Calculated properties

YLuO3 in R32, +2% biaxial strain in the (11-20) plane by SCAN -> CBM effective mass 0.42 m_e
orthorhombic RuRhCo2Al4 in No. 25, +1.6% uniaxial strain along [010] by PBEsol -> longest Rh bond length in the first coordination shell 2.984 Å, avg. transverse strain εT -0.371 %